* In2BAlN4 in I-4, ε_biax = -2% in the (001) plane: r2SCAN E_strained − E_unstrained 7.696 meV atom⁻¹, mean in-plane stress σ∥ (positive = tensile) -5.695 GPa
* In4Ga2As3Sb3 in Amm2, +6.75% shear strain between [100] and [010]: MACE-MPA-0 (machine-learned potential) E_strained − E_unstrained 6.204 meV atom⁻¹, tangential stress 1.102 GPa
* YbMg2SbBi in P3m1, -1.5% [0001] uniaxial strain: SevenNet-l3i5 (machine-learned potential) E_strained − E_unstrained 0.955 meV atom⁻¹, tension-positive uniaxial stress -0.672 GPa
* ZrO2 in P42/nmc, +2% biaxial strain in the (110) plane: PET-OMAD-S (machine-learned potential) E_strained − E_unstrained 10.29 meV atom⁻¹, mean in-plane stress σ∥ (positive = tensile) 7.008 GPa